crystal; symmetry; system; method; remark; result
CrZrCN; R3m; -; PBE; "not the ground state; doubtful: it includes the strain energy of another functional's geometry"; formation energy -0.70 eV per atom
Ta₂O₅ (ditantalum pentoxide); Cm, #8; uniaxially strained by +1.6% along [001]; PBE; -; electron effective mass 2.29 electron masses
Cu2FeSiTe4; Fmm2; +1.6% biaxial strain in the (001) plane; PBE0; -; largest spin moment on one atom 3.415 μB
Hf2 N2 O1 Ti1; I4/mmm, #139; at a pressure of 12 GPa; PBEsol; -; "lattice constant a 3.094 Å; lattice constant c 12.99 Å; density 11.99 g/cm³; mean distance to the nearest neighbour 2.143 Å; shortest distance from N to its first shell of neighbours 2.130 Å; longest distance from N to its first shell of neighbours 2.208 Å"